| Crystal | Symmetry | Theory | Result |
|---|---|---|---|
| cubic PdSnTe | No. 198 | r2SCAN+rVV10 | D_calc 8.38 g/cm³; decomposition energy (negative if stable) 27 meV per atom; cohesive energy Ec 3.91 eV atom⁻¹; DOS at the Fermi level 0.25 per eV per atom |
| LaAg3O6 | C2/m | r2SCAN meta-GGA | D_calc 6.38 g/cm³; decomposition energy (negative if stable) 77 meV per atom; cohesive energy Ec 3.96 eV atom⁻¹ |
| trigonal Fe₆CO₂F₁₈ | No. 164 | r2SCAN+U+rVV10 | D_calc 3.34 g/cm³ |
| cubic TaWReBe | No. 216 | r2SCAN meta-GGA | D_calc 15.97 g/cm³; decomposition energy (negative if stable) 638 meV per atom; cohesive energy Ec 6.55 eV atom⁻¹; DOS at the Fermi level 0.83 per eV per atom |